Simulation summary

Within r²SCAN, La2AuAl7 in No. 99 is found to have a wavelength at the reflectance minimum of 480 nm and a reflectance at the dip of 57 %.
Within r²SCAN, Mn2S3 in No. 163 is found to have a mean atoms-in-molecules (AIM) charge on Mn of 1.32 e and a mean atoms-in-molecules (AIM) charge on S of -0.88 e.
Within r²SCAN+U, SrPu(PO4)2 in No. 12 is found to have an atomic volume of 14 Å3/atom.
Within HSE, K2Ga2O(BO3)2 in P321 is found to have a calculated electronic band gap of 5.7 eV.
Within HSE, C7H9CuMo3N5O10 in P21/m is found to have a calculated electronic band gap of 2.7 eV.
Within r²SCAN, MnNiRuSn in No. 216 is found to have an imaginary dielectric function ε_2 (interband only) at 3 eV of 12 and an imaginary dielectric function ε_2 (interband only) at 5 eV of 7.5.
Ti5Rh6Au in No. 71 was studied in r²SCAN, where its atomic volume equals 15 Å3/atom.
Rb2IF in No. 129 was studied in r²SCAN+rVV10, where its formation enthalpy equals -2.3 eV atom⁻¹.
Within r²SCAN, RbSrInO3 in No. 63 is found to have a density of states effective mass for electrons of 0.39 m0, an effective density of states in the conduction band at 300 K of 6.1e+18 cm^-3, a ΔE to next CB of 2.87 eV, a hole effective mass m_p* of 2.7 m0, a DOS effective mass m*_DOS (holes) of 6.5 m0 and a 300 K effective density of valence-band states N_V of 4.2e+20 cm^-3.
Within r²SCAN, Y3Pt12Sn in No. 123 is found to have a calculated electronic band gap of 0.0 eV.
cubic Laves phase PuNi2 in No. 227 was studied in r²SCAN, where its volume-normalised absorption cross-section of a small spherical particle in water over 400–700 nm equals 11 μm²/μm³ and its volume-normalised absorption cross-section of a small spherical particle in water over 700–1350 nm equals 3.1 μm²/μm³.
SrLa2TiN4 in Cmcm was studied in r²SCAN, where its calculated electronic band gap equals 1.4 eV.
Ba2CaPt2 in No. 127 was studied in r²SCAN, where its wavelength at the reflectance minimum equals 630 nm and its reflectance at the dip equals 35 %.
Within r²SCAN, NaCu4S4 in No. 164 is found to have a formation enthalpy of -0.5 eV atom⁻¹.
Within r²SCAN+U, NaCaPuBr6 in No. 163 is found to have a formation enthalpy of -2.0 eV atom⁻¹.
TaNiRuZn in No. 216 was studied in r²SCAN, where its local magnetic moment on Ta equals 0.03 μ_B, its local magnetic moment on Ni equals 0.27 μ_B and its local magnetic moment on Ru equals 0.12 μ_B.